Calculated properties

According to DFT-HSE06, SrLaZnRuO6 (space group P21) has a computed electronic band gap of 2.62 eV.
At the DFT-HSE06 level, orthorhombic manganese indium fluoride (MnIn2F6) (space group Imma) shows a computed electronic band gap of 3.51 eV.
As measured, BeS (F-43m) has a band gap of 5.5 eV. At the DD-RSH-CAM level, B3 beryllium sulfide shows a computed electronic band gap of 4.71 eV.
Measurements on Ti2O3 (α, R-3c) find a band gap of 0.1 eV (approximate value). According to DFT-HSE06, Th2S3-type titanium(III) oxide (space group Pnma) has a computed electronic band gap of 0.83 eV.
At the r²SCAN+U level, monoclinic bismuth iron oxide (Bi5Fe2O12) (space group C2/m) shows a computed electronic band gap of 0.00 eV.
Experimentally, SnS2 (P-3m1) has a band gap of 2.17 eV. At the HSE06+D3 level, monoclinic tin disulfide (space group P21/c) shows a computed electronic band gap of 2.87 eV.
According to r²SCANh, trigonal barium calcium niobate (space group P-3m1) has a computed electronic band gap of 4.17 eV.
According to an optimally tuned hybrid, monoclinic Na2Sc(CO3)(PO4) (space group P21/m) has a computed electronic band gap of 9.14 eV.